Compound; Symmetry; Case; Functional; Remark; Result; experimental value
CoNiRu₂; No. 47; -; DFT (PBE); -; "density of states within about 0.2 eV of the Fermi level 1.222 states/eV per atom; mean Fermi velocity 3.647 10⁵ m/s; spin polarisation near the Fermi level -8.07 %; largest spin moment on one atom 1.024 μB"; -
rock-salt NTi; -; (001) surface plane, film thickness 4.2 Å; SevenNet-l3i5 (machine-learned potential); -; surface energy 1.3 J/m²; -
Hg₄SSe₄Te₅Zn₆; No. 6; -; DFT (PBE); -; "mean distance from S to its 4 nearest neighbours 2.467 Å; mean distance from Te to its 4 nearest neighbours 2.736 Å"; -
O₁₂SeTe₃; No. 2; -; MACE-MPA-0+D3(BJ) (machine-learned potential); -; energy of formation -0.9 eV per atom; -
matlockite-type ClFSr; -; O_F, O doping level: 25%; DFT (PBEsol); -; "net spin moment of the cell 1 μB; largest spin moment on one atom 0.424 μB"; -
Mg₂S₅Zn₃; No. 160; -; PET-MAD-S 1.6 (machine-learned potential); -; volume 21 Å³ per atom; -
6H-CdI2; P-3m1; sheet, 1 layer; PBE+D3(BJ); -; "mean distance to the nearest neighbour 3.003 Å; height between the outermost atoms 3.477 Å; lattice constant a 4.241 Å"; -
BiSbSe₂Te; No. 160; -; PBE+D3(BJ); -; hole mass (harmonic mean over directions) 0.123 m_e; -
BaOSZn; No. 63; (100) surface plane, film thickness 3.9 Å; optB88-vdW; doubtful: it includes the strain energy of another functional's geometry; surface energy 0.9 J/m²; -
C54 Ge₂Ti; -; (100) surface plane, film thickness 6.2 Å; DFT (PBE); -; density of states within about 0.2 eV of the Fermi level 0.839 states/eV per atom; -
SSeW; No. 12; two-dimensional structure, 4 monolayers; HSE06@PBE; -; ionization potential 5.1 eV; -
WMoN2; Pmn21; -; DFT (PBEsol); -; density of states within about 0.4 eV of the Fermi level 0.363 states/eV per atom; -
antifluorite Li₂Se; No. 225; -; r2SCAN meta-GGA; -; "lattice constant a 5.975 Å; density 2.892 g/cm³; mean distance to the nearest neighbour 2.587 Å; shortest distance between two atoms 2.587 Å"; a = 6.01 Å (cF12), density = 2.83 g/cm³ (fluorite, X-ray)
Mo₂Ta; No. 69; (100) surface plane, film thickness 4.8 Å; RPBE; doubtful: it includes the strain energy of another functional's geometry; surface energy 3.2 J/m²; -
C₃GeSi₃Sn; No. 156; Ga_Ge, 1/4 substitution; DFT-LDA; -; substitution energy -0.2 eV; -
W2MoS4Se2; Cm; -; r²SCAN+D3(BJ); doubtful; mean electron mass 0.62 electron masses; -